{"compound": "Pb₃K₂Br₈", "space_group": "C2/m, No. 12", "method": "r2SCAN shifted to the HSE06 gap + SOC", "onset of direct absorption at 1 per μm [eV]": 3.48, "calculated onset above band gap [eV]": 0.14, "onset of direct absorption at 10 per μm [eV]": 3.74, "direct absorption at 589 nm [per μm]": 0.00, "efficiency of an ideal solar cell 0.5 μm thick by direct absorption [%]": 1.3}
{"compound": "W₂Ag₂O₇", "space_group": "C2/m, No. 12", "method": "r2SCAN shifted to the HSE06 gap", "refractive index at 589 nm (along a)": 2.05, "refractive index at 589 nm (along b)": 2.21, "refractive index at 589 nm (perpendicular to the ab plane)": 2.27}
{"compound": "RhGeTe", "space_group": "Pbca, No. 61", "method": "r2SCAN + SOC", "valence spin splitting [meV]": 0.00, "valence spin splitting coefficient α [eV Å]": 0.00, "conduction spin splitting [meV]": 0.00, "conduction spin splitting coefficient α [eV Å]": 0.00}
{"compound": "C₂₆H₂₈CoF₂N₄O₁₀", "space_group": "P1̄, No. 2", "method": "r2SCAN+rVV10", "mean Bader charge (N) [e]": -1.34, "mean Bader charge (H) [e]": 0.30, "mean Bader charge (Co) [e]": 1.43, "mean Bader charge (C) [e]": 0.36, "mean Bader charge (O) [e]": -1.26, "mean Bader charge (F) [e]": -0.69}